| compound | symmetry | case | functional | remark | result |
|---|---|---|---|---|---|
| AlSc₂YN₄ | C2/m | - | PBEsol | doubtful: the gap is so narrow that the bands may be inverted | electron effective mass 0.28 m_e |
| AlGaSr | P6̄m2 | (112̄0)-oriented surface, 6.6 Å film | LDA | - | work function 3.2 eV |
| selenium | Pbam | - | PBE | - | lattice constant a 4.506 Å; lattice constant b 8.558 Å; lattice constant c 2.738 Å |
| ReW₃S₆Se₂ | Cm | ultrathin sheet, 2 layers | WC | doubtful | work function 4.2 eV |
| WMoS2Se2 | P-6m2 | neutral W vacancy, 24-atom cell | r2SCAN+rVV10 | doubtful: the moment doesn't fit the electron count, so bands are partly filled on this k-mesh | net spin moment of the cell 1.198 μB; largest spin moment on one atom 0.125 μB |
| Cd5SSe4 | Imm2 | - | Stillinger-Weber (force field) | without LO-TO splitting | highest zone-center phonon 355 cm-1 |
| half-Heusler NiScSb | - | (110)-oriented surface, 19.2 Å film | LDA | doubtful: it includes the strain energy of another functional's geometry | surface energy 1.8 J/m2 |
| BiSnSbTe₄ | R3m | - | r2SCAN | doubtful: it includes the strain energy of another functional's geometry | formation energy -0.2 eV/atom |
| Sc₂GaInO₆ | Cm | - | MACE-MPA-0 (machine-learned potential) | - | volume 12 Å³/atom |
| NiRuSi₄ | C2/m | (100)-oriented surface, 18.6 Å film | PBEsol | - | mean distance to the nearest neighbour 2.320 Å; distance between the film's outermost nuclei 16.95 Å; shortest distance between two atoms 2.270 Å |
| ordered In₀.₅Al₀.₅N | Pmn2₁ | (100)-oriented surface, 9.9 Å film | WC | doubtful: it includes the strain energy of another functional's geometry | surface energy 1.6 J/m2 |
| Hf3ZrN4 | C2/m | (010) surface, 6.4 Å film | r2SCAN | - | surface energy 3.0 J/m2 |